1. gaseous Ni(OAc)2, name: bis(acetato)nickel: binary-encounter-Bethe (BEB) theory on G0W0 levels//ωB97X-D3(BJ) (remark: not checked against measurements; a ground state's spin is unsure) peak total electron-impact ionization cross section 18.2 Å², electron energy at the peak of the ionization cross section 98 eV
2. gaseous SF4Br, name: bromotetrafluorosulfur: binary-encounter-Bethe (BEB) theory on G0W0 levels//ωB97X-D3(BJ) (remark: this method missed its lab check; a species has a lower, rearranged form) peak total electron-impact ionization cross section 11.1 Å²
3. gaseous Mo(MeCp)(CO)(NO), name: carbonyl(methylcyclopentadienyl)(nitrosyl)molybdenum: binary-encounter-Bethe (BEB) theory on G0W0 levels//ωB97X-D3(BJ) (remark: not checked against measurements) peak total electron-impact ionization cross section 27.5 Å², electron energy at the peak of the ionization cross section 76 eV
4. gaseous SiMe3(Me-amd), name: (N,N'-dimethylacetamidinato)trimethylsilane: binary-encounter-Bethe (BEB) theory on G0W0 levels//ωB97X-D3(BJ) (remark: this method missed its lab check) peak total electron-impact ionization cross section 29.4 Å²
5. gaseous GaH2(NMe2), name: (dimethylamido)dihydridogallium: binary-encounter-Bethe (BEB) theory on G0W0 levels//ωB97X-D3(BJ) (remark: this method missed its lab check) peak total electron-impact ionization cross section 12.5 Å²
6. gaseous IrBr(CO)3, name: bromotricarbonyliridium: binary-encounter-Bethe (BEB) theory on G0W0 levels//ωB97X-D3(BJ) (remark: not checked against measurements) peak total electron-impact ionization cross section 19.4 Å², electron energy at the peak of the ionization cross section 78 eV
7. gaseous MoClI, name: chloroiodomolybdenum: binary-encounter-Bethe (BEB) theory on G0W0 levels//ωB97X-D3(BJ) (remark: not checked against measurements) peak total electron-impact ionization cross section 14.9 Å², electron energy at the peak of the ionization cross section 60 eV